GeLaNi₄ (space group Cmmm)
functional: DFT-LDA
density of states within about 0.2 eV of the Fermi level: 0.631 states/eV per atom

YTi2Rh3 (space group P4/mmm)
functional: DFT (PBEsol)
remark: doubtful
density of states within about 0.2 eV of the Fermi level: 0.747 states/eV per atom

CaLa2Zn (space group P4/mmm), +1.6% biaxial strain in the (100) plane, other dimensions held
functional: PBEsol+D3(BJ)
density of states within about 0.2 eV of the Fermi level: 0.961 states/eV per atom
mean Fermi velocity: 2.491 10⁵ m/s
energy relative to the unstrained cell: 2.893 meV/atom
mean in-plane stress, positive in tension: 1.070 GPa

AuBiPb (space group P3m1), keeping the AuSnBi lattice
functional: DFT (r2SCAN)
density of states within about 0.2 eV of the Fermi level: 0.463 states/eV per atom
mean Fermi velocity: 10.92 10⁵ m/s

BaAuO2 (space group P63/mmc)
functional: HISS
density of states within about 0.2 eV of the Fermi level: 1.441 states/eV per atom

Zn2CuAs (space group Fm-3m)
functional: HISS+SOC
density of states within about 0.2 eV of the Fermi level: 0.213 states/eV per atom
mean Fermi velocity: 8.752 10⁵ m/s

HfN₂Sc₂ (space group Immm)
functional: DFT (r2SCAN)
density of states within about 0.2 eV of the Fermi level: 0.485 states/eV per atom
Drude plasma energy (mean over directions): 4.166 eV
resistivity times mean free path, ρλ (mean over directions): 13.08 10⁻¹⁶ Ω m²

N₃V₅W (space group P3m1)
functional: r²SCAN+SOC
density of states within about 0.2 eV of the Fermi level: 0.641 states/eV per atom

CuLa₂Pt (space group Amm2), ε_biax = -2.4% in the (100) plane
functional: DFT-LDA
density of states within about 0.2 eV of the Fermi level: 0.922 states/eV per atom
mean Fermi velocity: 3.775 10⁵ m/s

As₃Li (space group C2/m)
functional: rMGGAC
density of states within about 0.2 eV of the Fermi level: 0.304 states/eV per atom
mean Fermi velocity: 7.887 10⁵ m/s

Hf3TaPd2 (space group P4mm), on the lattice of Hf3ZrPd2
functional: DFT-LDA
remark: doubtful: the result may owe much to the strain of another method's geometry
density of states within about 0.2 eV of the Fermi level: 0.677 states/eV per atom

AgF₆InRb (space group C2)
functional: SCAN+rVV10
remark: doubtful: the average over energy may be far from the value at the Fermi level itself, and can even change the other way
density of states within about 0.2 eV of the Fermi level: 0.619 states/eV per atom

FeGeIrTi (space group I4̄m2)
functional: DFT (PBEsol)
density of states within about 0.2 eV of the Fermi level: 0.438 states/eV per atom
mean Fermi velocity: 4.052 10⁵ m/s

CaZn4 (space group I4/mmm), on the lattice of CaAl4
functional: WC
density of states within about 0.2 eV of the Fermi level: 0.540 states/eV per atom

C₂Si₃ (space group Cm), ε_biax = -0.8% in the (001) plane
functional: r²SCAN+D4
density of states within about 0.2 eV of the Fermi level: 0.130 states/eV per atom

Fe₂Pt (space group Fd3̄m)
functional: optB86b-vdW
density of states within about 0.2 eV of the Fermi level: 0.767 states/eV per atom
spin polarisation near the Fermi level: -0.88 %
largest spin moment on one atom: 2.299 μB

Pd₃S₅Se (space group R3)
functional: DFT-LDA
density of states within about 0.2 eV of the Fermi level: 0.336 states/eV per atom

AlCuPdRh (space group F4̄3m), under 6 GPa pressure
functional: WC
density of states within about 0.2 eV of the Fermi level: 0.270 states/eV per atom
mean Fermi velocity: 6.398 10⁵ m/s

NbBSe (space group R-3m)
functional: v2-sregTM
density of states within about 0.2 eV of the Fermi level: 0.226 states/eV per atom

Ga2Al2N3As (space group P3m1), at 5 GPa
functional: DFT-LDA
density of states within about 0.2 eV of the Fermi level: 0.163 states/eV per atom

SbYZn₅ (space group P4/mmm)
functional: sX-LDA
density of states within about 0.2 eV of the Fermi level: 0.419 states/eV per atom

CInTi₂ (space group P6₃/mmc), -2.25% uniaxial deformation along [0001], cell otherwise fixed
functional: DFT (PBEsol)
density of states within about 0.2 eV of the Fermi level: 0.302 states/eV per atom
energy relative to the unstrained cell: 6.495 meV/atom
uniaxial stress, positive in tension: -6.413 GPa

AgAuPt₂ (space group P2/m), ε_biax = +1% in the (001) plane
functional: hybrid DFT (HSE06)
density of states within about 0.2 eV of the Fermi level: 0.348 states/eV per atom
mean Fermi velocity: 8.291 10⁵ m/s
energy relative to the unstrained cell: 3.463 meV/atom
mean in-plane stress, positive in tension: 3.060 GPa

AuMg₄Tl (space group I422)
functional: SCAN
density of states within about 0.2 eV of the Fermi level: 0.309 states/eV per atom

Ti3Zn2Sn (space group P4/mmm), on the lattice of Ti3Zn2Ga
functional: DFT (r2SCAN)
density of states within about 0.2 eV of the Fermi level: 0.782 states/eV per atom

Ti3TaGe2 (space group P-3m1)
functional: DFT (r2SCAN)
density of states within about 0.2 eV of the Fermi level: 0.563 states/eV per atom
Drude plasma energy (mean over directions): 3.184 eV
Drude plasma energy (in the basal plane): 2.440 eV
Drude plasma energy (along c): 4.303 eV
resistivity times mean free path, ρλ (mean over directions): 17.46 10⁻¹⁶ Ω m²
resistivity times mean free path, ρλ (in the basal plane): 28.72 10⁻¹⁶ Ω m²

AsEu₂Fe₄P₃ (space group Amm2)
functional: DFT (PBEsol)
remark: doubtful
density of states within about 0.2 eV of the Fermi level: 0.895 states/eV per atom

Ba₅In (space group P4/mmm), ε_biax = +1.2% in the (100) plane
functional: HSE12
density of states within about 0.2 eV of the Fermi level: 1.039 states/eV per atom
energy relative to the unstrained cell: 1.351 meV/atom
mean in-plane stress, positive in tension: 0.303 GPa

B₄Cr (space group Immm), (001)-plane biaxial strain: +1.6%, cell clamped out of plane
functional: vdW-DF3-opt1
density of states within about 0.2 eV of the Fermi level: 0.133 states/eV per atom
energy relative to the unstrained cell: 7.429 meV/atom
mean in-plane stress, positive in tension: 9.767 GPa

Hg₃Se₂SnTe₂ (space group Fmm2)
functional: MGGAC
density of states within about 0.2 eV of the Fermi level: 0.252 states/eV per atom

HfAuCuAl (space group F-43m), on the lattice of HfIrCuAl
functional: hybrid DFT (HSE06)
density of states within about 0.2 eV of the Fermi level: 0.262 states/eV per atom
mean Fermi velocity: 8.602 10⁵ m/s

Ca2BiSb2 (space group Immm)
functional: r²SCAN+SOC
density of states within about 0.2 eV of the Fermi level: 0.366 states/eV per atom